DFT results

WPt5 (P-62m) / r2SCAN meta-GGA / calculated E_gap with SO coupling 0.00 eV
Sc₂Ta₄C₃P₃ (No. 15) / r2SCAN meta-GGA / calculated E_gap with SO coupling 0.00 eV
Na₃Np₃PuS₈ (No. 166) / r2SCAN meta-GGA / calculated E_gap with SO coupling 0.00 eV
Mg2ZnSn2 (Ibam) / r2SCAN meta-GGA / calculated E_gap with SO coupling 0.00 eV